Computed values

Compound; System; Method; Remark; QCC C_Q for In-115 [MHz]; Quadrupole asymmetry parameter η
a-InGaZnO₄ obtained at a quenching rate of 270 K ps⁻¹; "In atom (with a share of the trapped electrons; neighbours O at 2.02, 2.09 and 2.29 Å; nearest metal Zn at 2.68 Å; 1.43 Å from the defect) at an O vacancy (charge 0; the missing O was bonded to 1 In and 3 Zn; nearest metals In at 1.4 Å, Zn at 1.7 Å, Zn at 2.1 Å, Zn at 2.4 Å and Ga at 3.7 Å)"; r2SCAN; "such values missed their lab check, which had only other elements; a learned potential made the glass"; -348; 0.57